Calculated properties

| crystal | space group | functional | remark | result |
|---|---|---|---|---|
| ZrGeSi4O12 | C222 | MACE-MPA-0+D3(BJ) (machine-learned potential) | - | maximum zone-centre phonon frequency ω_max of the modelled cell 1177 cm^-1 |
| SnRbCsI6 | F-43m | LDA | - | maximum zone-centre phonon frequency ω_max of the modelled cell 172.1 cm^-1 |
| AgLiS | P4_2/mmc | GGA-PBEsol | - | maximum zone-centre phonon frequency ω_max of the modelled cell 373.8 cm^-1 |
| SiSn | P-6m2 | GFN1-xTB (tight binding) | - | maximum zone-centre phonon frequency ω_max of the modelled cell 476.5 cm^-1 |
| Ca4Ba | I4/m | PET-OMat-S (machine-learned potential) | - | maximum zone-centre phonon frequency ω_max of the modelled cell 144.5 cm^-1 |
| HfSiZrTiO8 | Pmm2 | MACE-MPA-0 (machine-learned potential) | - | maximum zone-centre phonon frequency ω_max of the modelled cell 1001 cm^-1 |
| Sn4CdZnMg2O12 | Pm | SevenNet-0 (machine-learned potential) | - | maximum zone-centre phonon frequency ω_max of the modelled cell 661.1 cm^-1 |
| In3GaC6N12 | R3 | GGA-PBEsol | - | maximum zone-centre phonon frequency ω_max of the modelled cell 2225 cm^-1; mixing enthalpy with respect to R-3c Ga2C3N6 and R-3c In2C3N6 7.436 meV/atom |
| Ni2CoMg6 | P2 | EAM (force field) | doubtful: it relaxed to a cell whose proportions differ from the given one's by over 8% | maximum zone-centre phonon frequency ω_max of the modelled cell 319.6 cm^-1; mixing enthalpy with respect to P6222 Mg2Ni and P6222 Mg2Co 0.084 meV/atom |
| CsRbSnClI5 | Imm2 | r²SCAN | - | maximum zone-centre phonon frequency ω_max of the modelled cell 263.3 cm^-1 |
| Sn3GeO8 | I-42m | rigid-ion Morse (force field) | - | maximum zone-centre phonon frequency ω_max of the modelled cell 857.7 cm^-1 |
| InScN2 | P4/mmm | PW91 | - | maximum zone-centre phonon frequency ω_max of the modelled cell 495.5 cm^-1; mixing enthalpy with respect to Fm-3m ScN and Fm-3m InN 73.82 meV/atom |
| HZO | I4_1/a | MACE-MPA-0+D3(BJ) (machine-learned potential) | - | maximum zone-centre phonon frequency ω_max of the modelled cell 694.2 cm^-1; mixing enthalpy with respect to P42/nmc ZrO2 and P42/nmc HfO2 0.817 meV/atom |
| TiHf3Si2Ge2 | Fmmm | PET-OMat-S (machine-learned potential) | - | maximum zone-centre phonon frequency ω_max of the modelled cell 343.1 cm^-1; mixing enthalpy with respect to Pmmm Ti2SiGe and Pmmm Hf2SiGe 15.96 meV/atom |
| NaLiO8Cl2 | Amm2 | SevenNet-0 (machine-learned potential) | - | maximum zone-centre phonon frequency ω_max of the modelled cell 1068 cm^-1 |
| Ag2BrCl | P4/mmm | r²SCAN | - | maximum zone-centre phonon frequency ω_max of the modelled cell 157.6 cm^-1; mixing enthalpy with respect to Fm-3m AgCl and Fm-3m AgBr 6.247 meV/atom |